First-principles data

rev-vdW-DF2//r2SCAN+rVV10 predicts that Sn(OtBu)4 adsorbed on α-cristobalite SiO2(101) with 4.9 single silanols per nm² (coverage 0.61 per nm², intact) (remark: the same calculation in r2SCAN+rVV10 missed its lab check) has an adsorption energy, defined as E(adsorbate/surface) − E(surface) − E(free adsorbate) of -1.08 eV.
rev-vdW-DF2//r2SCAN+rVV10 predicts that InMe3 adsorbed on amorphous HfO2 with 6.7 OH per nm² (coverage 0.84 per nm², intact) (remark: not checked against measurements; one small patch, and a learned potential made the glass) has an adsorption energy, defined as E(adsorbate/surface) − E(surface) − E(free adsorbate) of -0.93 eV.